Simulation summary

1. Np-Tc compound NpTc2 (I41/amd): r2SCAN formation energy from the elements -0.07 eV/atom